{"compound": "(211) strontium oxide surface", "space_group": "Fm3̄m", "system": "Sr atom 1.08 Å beneath the outermost atom of a slab with a stepped cut, thickness 15.8 Å, in-plane cell 7.30 Å × 8.94 Å", "method": "r2SCAN", "remark": "may depend on the slab's thickness", "QTAIM atomic charge [e]": 1.48, "d_min(Sr-O) [Å]": 2.284}
{"compound": "ordinary Ge-Ge bond near the interface between GeO₂ and Ge(001) (model 2)", "system": "0.0 Å into the Ge from interface 1, total charge 0, reaction: Ge-Ge + HF → Ge-F + H-Ge", "method": "HSE06 + transition-state theory with a kT/h prefactor", "remark": "one path at one site in one model; may include a change elsewhere in the stack; not checked against measurements", "log10 k_f (k_f in s⁻¹, ZPE-corrected) at 125 °C": -9.5, "log10 k_f (k_f in s⁻¹, ZPE-corrected) at 400 °C": -0.1}
{"compound": "low-density non-crystalline SiO₂", "system": "reaction Si-O + HCl → Si-Cl + H-O of one molecule with one Si-O bond, single representative site in the absence of the molecule, bond length 1.62 Å, bond angle 129° at O, nearest neighbors 4 O for the attacked Si and 2 Si for the leaving O", "method": "r2SCAN+rVV10", "remark": "the glass is a bond-switching model", "Bader charge on the attacked Si atom [e]": 3.26, "Bader charge on the leaving O atom [e]": -1.62}
{"compound": "clean rutile SnO₂ (110) surface", "system": "ordered monolayer of the thiol C11H22S (R-SH → RS* + H*, R = undec-10-enyl, H* on a surface anion)", "method": "optB88-vdW on rev-vdW-DF2 geometries", "remark": "this kind of calculation missed its lab check; sensitive to the slab's thickness", "surface coverage that minimizes the energy per molecule (out of 2.33, 3.11 and 4.66) [molecules/nm²]": 2.33}
{"compound": "monoclinic (P21/c) HfO2 with Gd on 6.25% of the cation sites and compensating vacancies on 1.56% of the O sites", "system": "clamped to the polar phase's (001) plane at 0% biaxial strain, in its own lowest orientation, one quasi-random Hf30Gd2O63 cell", "method": "HSE06 on r2SCAN+rVV10 geometries", "remark": "not checked against measurements", "energy relative to the polar orthorhombic Pca2_1 film [meV per formula unit]": -42.4}
{"compound": "aluminum nitride", "system": "Si_Al–Zr_Al complex, lowest formation energy configuration for each q", "method": "HSE06", "remark": "the pair may not be bound; not checked against measurements", "(2+/+) defect level above the top of the valence band [eV]": 3.90, "pressure coefficient of the energy separation from the VBM up to the (+2/+1) level [meV/GPa]": 4, "pressure coefficient of the depth of the (+2/+1) charge transition level below the conduction band edge [meV/GPa]": 40}
{"compound": "4H-SiC", "space_group": "P63mc", "system": "La on Si's site, 4H polytype, quasi-cubic (k) Si site, neutral, 1 unpaired electron, 1e20 defects/cm³, averaged over directions", "method": "r2SCAN + T-matrix and Boltzmann transport", "remark": "this method missed its lab check; leaves out scattering by the defect's spin or reorientation", "lattice thermal conductivity reduction at room temperature [%]": 72, "added lattice thermal resistivity Δ(1/κ_L) at room temperature [m K/kW]": 5.9}
{"compound": "H-covered InN(0001)-2×2 with N adatoms", "system": "reaction Al(CH3)3(g) + H* → Al(CH3)2* + CH4(g) (exchange with a surface group; the molecule's C atom bonds to the surface group's H atom, and the rest of the molecule stays on the surface) at a surface N adatom, 1.30 nm² cell", "method": "HSE06-D3(BJ)//r2SCAN+rVV10", "remark": "not checked against measurements", "adsorption energy before reaction (negative if bound) [eV]": -2.18, "overall reaction energy, from separated reactants to separated products [eV]": -1.38, "reaction energy to the adsorbed product state, referenced to the separated reactants, before desorption [eV]": -1.66, "desorption energy of the gas-phase product [eV]": 0.28}
{"compound": "aqueous-phase rupture of the Si–O linkage by the HF₂⁻ ion in titanium silicate modeled as the cluster Si(OH)₃-OTi(OH)₃", "system": "extra explicit waters: 3, etchant: 1 M, mechanism: associative", "method": "ωB97M-V/SMD//B3LYP-D4", "remark": "this method missed its lab check; includes the metal's uptake of water; the metal may hold too few waters; forms with a further bridge, which can be much lower, were left out", "Gibbs energy change ΔG for forming the prereaction complex from the separated reactants at 25 °C [kJ mol⁻¹]": -12.5, "G_rel of the 1st TS (forming Si–F bond, 25 °C, zero at separated reactants) [kJ mol⁻¹]": 22.2, "Gibbs free energy of the intermediate (adduct) relative to the separated reactants at 25 °C [kJ mol⁻¹]": -3.1, "ΔG‡(TS2) with respect to the separated reactants for Si–O bond scission at 25 °C [kJ mol⁻¹]": 17.0, "ΔG of the product complex vs. separated reactants (25 °C) [kJ mol⁻¹]": -2.5}
{"compound": "tantalum carbide", "space_group": "Fm3̄m", "system": "vacancy-mediated yttrium diffusion, replacing tantalum, with a tantalum-site vacancy as its partner", "method": "RPBE on r2SCAN geometries", "remark": "not checked against measurements; activation energies built on it missed their lab check", "E_m (3D) [eV]": 5.18, "energy of the highest solute–vacancy exchange transition state above the lowest-energy solute–vacancy pair [eV]": 4.61}
{"compound": "non-crystalline Ga-Zn oxide of metal composition Ga:Zn = 1:5", "system": "nearest metal to an H on metal at an O vacancy holding one H (charge -1; with two electrons trapped on metals)", "method": "HSE06 on r2SCAN geometries", "remark": "such values missed their lab check; a learned potential made the glass; some sites may ionize in a larger cell; most sites are probably less stable than at charge +1", "mean absolute ⁷¹Ga quadrupolar coupling constant C_Q over 4 sites where that atom is Ga [MHz]": 15.6, "minimum absolute ⁷¹Ga quadrupolar coupling constant C_Q among 4 sites where that atom is Ga [MHz]": 9.4, "maximum magnitude of C_Q(⁷¹Ga) over 4 such Ga sites [MHz]": 22.8, "1σ variability of the ⁷¹Ga QCC magnitude (C_Q) among 4 Ga sites [MHz]": 7.1}
{"compound": "tetragonal strontium titanate", "space_group": "I4/mcm", "system": "Tc_Ti center, charge +2, spin 1/2, about C1 symmetry, nucleus: O with 1 Tc at 1.88 Å, 1 Ti at 2.10 Å and 2 Sr at 2.75 to 2.76 Å, 1.88 Å from the atom with the most spin", "method": "DD-PBE0 on HSE06 geometries", "remark": "some of the distortion may be the host's own; the sign means little, as η is near 1", "¹⁷O nuclear quadrupole coupling e²Qq/h [MHz]": -2.68}